Simulation summary

At the DFT-LDA level, rock-salt ScS [Fm-3m] shows a bulk modulus K of 119 GPa.